Computed values

the intermediate in the aqueous cleavage of the Si-Br bond of Si(SiH3)3-Br (a cluster model of silicon after a halogen's etch) by HF2⁻ (4 further explicit waters, etchant at 1 mol/L, associative path; at this point: adduct) was studied in ωB97M-V/SMD//B3LYP-D4, where its Si-Br WBO (bond to leaving group) equals 0.30, its IAO charge on the central Si atom equals 0.39 e, its partial charge on the leaving bromine from intrinsic atomic orbital analysis equals -0.67 e and its Si-F Wiberg bond order (new bond) equals 0.41.